Computed values

Q: What does HSE06 hybrid DFT give for monoclinic C12H18O4 (Cc, No. 9)?
A: The theoretical Eg is 4.73 eV.

Q: What does r²SCAN shifted to the HSE06 gap give for tetragonal MgScON (P4/mmm, No. 123)?
A: The ordinary index no at 589 nm (E ⊥ c) is 3.06 and the refractive index at 589 nm for light polarized along c is 2.13.

Task: estimate the r2SCAN meta-GGA result for monoclinic Co4RhPt3 (C2/m, No. 12).
Answer: n(Co 3d) per atom summed over filled states 7.7, normalized first moment of the occupied Co 3d projected density of states about EF -2.86 eV, n(Rh 4d) per atom summed over filled states 8.3, normalized first moment of the occupied Rh 4d projected density of states about EF -2.69 eV, n(Pt 5d) per atom summed over filled states 9.0 and normalized first moment of the occupied Pt 5d projected density of states about EF -3.92 eV

Q: What does r2SCAN meta-GGA give for monoclinic AuInGa3 (P2_1/m, No. 11)?
A: The first-neighbor distance r(Au–Ga) is 2.63 Å and the first-neighbor distance r(In–Ga) is 2.94 Å.

Q: What does r2SCAN meta-GGA give for orthorhombic Ti5Ta5Ge6 (Amm2, No. 38)?
A: The L* is 77, the a* value is 0.00, the CIE b* is 3 and the C*ab is 3.

Q: What does r2SCAN meta-GGA give for tetragonal ordered Cu3Ta0.5Nb0.5S4 (P-4m2, No. 115)?
A: The rate of change of the band gap with pressure is -1.3 meV/GPa, the theoretical band-gap deformation potential dE_g/d ln V is 0.05 eV and the K is 42.8 GPa.

Q: What does r2SCAN meta-GGA give for monoclinic CsLiHgF4 (P2_1/m, No. 11)?
A: The theoretical minimum direct energy gap is 3.21 eV and the theoretical E_gap with SO coupling is 3.06 eV.

Task: estimate the HSE06 hybrid DFT result for hexagonal Ba3Fe2WO9 (P6_3mc, No. 186).
Answer: size of the largest magnetic moment inside any iron atomic sphere 3.92 Bohr magnetons

Q: What does r2SCAN meta-GGA give for orthorhombic ScCrB4 (Pbam, No. 55)?
A: The elastic tensor component C44 is 208 GPa, the elastic tensor component C55 is 202 GPa and the elastic tensor component C66 is 257 GPa.

Task: estimate the r²SCAN+U result for 2H-SrNiO3.
Answer: effective mass of electrons 1.70 m0

Q: What does r²SCAN+rVV10 give for triclinic Sn3Bi3Sb (P-1, No. 2)?
A: The mean Bader atomic volume of tin is 28.2 Å^3, the mean Bader atomic volume of bismuth is 32.6 Å^3 and the mean Bader atomic volume of antimony is 31.6 Å^3.

Q: What does r²SCAN+rVV10 give for orthorhombic Sr3SnBi4 (Pmn2_1, No. 31)?
A: The mean Bader atomic volume of strontium is 21.1 Å^3, the mean Bader atomic volume of tin is 35.8 Å^3 and the mean Bader atomic volume of bismuth is 42.1 Å^3.